DFT results

1. Cs2TeI6 (cesium hexaiodotellurate(IV)) in Fm-3m, no. 225, (111) facet, slab thickness = 6.7 Å: HSE06@PBE valence band maximum below the vacuum level 6.16 eV
2. ordered In0.5Ga0.5Se in P63mc, no. 186, two-dimensional crystal, 4-layer slab: HSE06@PBE (remark: doubtful) valence band maximum below the vacuum level 5.36 eV